CdHgS₂(11-20) surface [#160], slab thickness = 8.4 Å
functional: PET-OMat-S (machine-learned potential)
surface energy: 0.25 J/m²

WMo2Si6 [C222], (001) surface, 19.7 Å film
functional: RPBE
remark: doubtful: it includes the strain energy of another functional's geometry
surface energy: 1.84 J/m²

W2GeSi3 [P4mm], (110) surface, 9.2 Å film
functional: DFT-PBE
surface energy: 2.04 J/m²

NaLiSe(1 1 0) surface [#216], slab thickness = 13.8 Å
functional: SCAN
remark: doubtful: it includes the strain energy of another functional's geometry
surface energy: 0.38 J/m²